* BaCaSb in I4/mmm, No. 139: r2SCAN+rVV10 volumetric mass density 4.45 g/cc, energy relative to the most stable decomposition products -45 meV/atom, cohesive energy (E_coh) 3.57 eV per atom, D(EF) 0.21 per eV per atom
* Ac2Hg2InGa5 in P-4m2: DFT-PBEsol formation energy -0.48 eV per atom